* SnRbP [#160]: PET-MAD-S 1.6 (machine-learned potential) modulus of rigidity (Hill average) 25.31 GPa, Young's modulus E in the Hill approximation 60.55 GPa, C11 67.72 GPa, C12 15.65 GPa, C13 17.00 GPa, C33 64.48 GPa
* FeGa2Te4 [P-42m], -3.6% uniaxial strain along [001], other dimensions held: HISS (remark: not the ground state) calculated bandgap energy 1.24 eV